CsAgCrO3 (C2/c, no. 15) by PBE+U => heat of formation -1.60 eV atom⁻¹
AsTe (Fm-3m, no. 225), under biaxial strain of +1% in the (001) plane by DFT-PBEsol => electronic density of states near the Fermi level (within about 0.2 eV) 0.534 states/eV per atom, Fermi velocity averaged over the Fermi surface 14.86 10⁵ m/s, elastic strain energy 2.506 meV/atom, ⟨σ_∥⟩ (tension positive) 1.650 GPa
HfZr3S8 (P-4m2, no. 115) by DFT-PBEsol (remark: doubtful) => directional harmonic mean hole mass ⟨1/m_h*⟩⁻¹ 0.345 mₑ
NbTa2 (P-3m1, no. 164) by PET-OMat-S (machine-learned potential) => atomic volume 18.3 Å3/atom
pyrochlore Y2Ge2O7 (Fd-3m), +2.4% uniaxial strain along [111] by LDA (VWN) => calculated band gap E_g 3.10 eV
Cu2SeBr2 (Pmmm, no. 47) by PBEsol+D3(BJ) => calculated band gap E_g 0.00 eV
antiperovskite Ca3PbO (Pm-3m), +2% uniaxial strain along [110], other dimensions held by AM05 (remark: without LO-TO splitting) => highest-frequency Γ mode without LO–TO splitting 284 cm⁻¹
MnZn3 (Pm-3m, no. 221) by optB88-vdW (remark: doubtful) => atomic volume 13.5 Å3/atom